Calculated properties

SO2 on α-cristobalite SiO2(101) with 2.4 trimethylsiloxy and 2.4 OH groups per nm², molecularly adsorbed at 0.61 per nm²; ωB97M-V//r²SCAN+rVV10 (remark: not checked against measurements; distant slab atoms move, so it may depend on the cell's size; one of several forms of this termination; at best metastable, as a reacted form is lower in r2SCAN+rVV10); adsorption energy (negative if bound) -0.56 eV
sinoite (Si2ON2), Re_Si; DFT-HSE06; distance from the Re atom to its nearest neighbour, O (charge -1) 1.85 Å; displacement of the Re atom from the lattice site (charge -1) 0.31 Å; distance from the Re atom to its nearest neighbour, O (charge -2) 1.70 Å; displacement of the Re atom from the lattice site (charge -2) 0.75 Å; distance from the Re atom to its nearest neighbour, N (charge -3) 1.65 Å; displacement of the Re atom from the lattice site (charge -3) 0.99 Å
polar orthorhombic (Pca21) Hf0.5Zr0.5O2 with La on 3.12% of the cation sites, Al on 3.12% of the cation sites and compensating vacancies on 1.56% of the O sites, stress-free, one quasi-random Hf15Zr15LaAlO63 cell, single domain, axis 1 the long one and 3 along the polarization as counted from fluorite; DFT-HSE06 (remark: not checked against measurements); elastic constant C11 347 GPa; elastic constant C22 369 GPa; elastic constant C33 369 GPa; elastic constant C23 117 GPa; elastic constant C13 97 GPa; elastic constant C12 129 GPa
clean Si(001)-2×1, with its top layer of Ge, reaction AsH3(g) → AsH2* + H* (dissociative adsorption) at the two atoms of one dimer (bare Ge and bare Ge), 2.36 nm² cell; r²SCAN+rVV10 (remark: not checked against measurements); adsorption energy before reaction (negative if bound) -0.86 eV; reaction energy (from the separated reactants to the product) -1.79 eV
wurtzite GaN doped with 33.3% Y on the cation sites, (0001) film, biaxial strain ε = +2%, one quasi-random cation arrangement in a Ga32Y16N48 cell; r²SCAN+rVV10; mean Bader charge of Ga 1.60 e; mean Bader charge of Y 1.99 e; mean Bader charge of N -1.73 e
Al2O3 (amorphous, bare surface), S atom (bonded to 2 H, and to Al of the surface; donating an H bond to O) of intact adsorbed H2S, adsorbate coverage of 0.90 per nm²; r²SCAN+rVV10 (remark: one small patch, and a learned potential made the glass; at best metastable, as a reacted form is lower); shortest bond length S-H 1.35 Å; longest bond length S-H 1.36 Å; bond length S-Al (to the surface) 2.48 Å; hydrogen-bond length from H to its acceptor (donated to O) 2.24 Å; height above the adsorbate-free surface's top heavy atom 1.8 Å
Ru(0001) with one hcp-bound O atom per four top-layer Ru atoms (2×2 periodicity), C atom (bonded to H and 2 N; C-N 1.34 Å) of intact adsorbed 1,2,4-triazole, adsorbate coverage of 0.99 per nm²; r²SCAN ΔSCF on r²SCAN+rVV10 geometries (remark: not checked against measurements); core-level C 1s binding-energy shift (relative to C bonded to H and 2 N in gaseous triazole, 1.32 and 1.36 Å from its heavy neighbours, after adding the adsorbate-free surface's work function) -1.35 eV; initial-state part of the C 1s shift (relative to C bonded to H and 2 N in gaseous triazole, 1.32 and 1.36 Å from its heavy neighbours, after adding the adsorbate-free surface's work function) 1.45 eV; final-state (screening) part of the C 1s shift (relative to C bonded to H and 2 N in gaseous triazole, 1.32 and 1.36 Å from its heavy neighbours, after adding the adsorbate-free surface's work function) -2.80 eV
fluorinated wurtzite ZnO(10-10), with 11.9 F per nm², C atom (in CHO2; bonded to H and 2 O) of reacted HCOOH (split into CHO2 (on Zn) and H (on O)), coverage 0.75 per nm²; HSE06 ΔSCF on r²SCAN+rVV10 geometries (remark: its lab check passed, but had no case like this; the surface is metastable, as it has a lower form; other products may be lower; less sure, as electrons probably drifted into a level that the hole pulls down); core-level C 1s binding energy (from the vacuum level of the adsorbate-free surface, calibrated to one measured line) 295.60 eV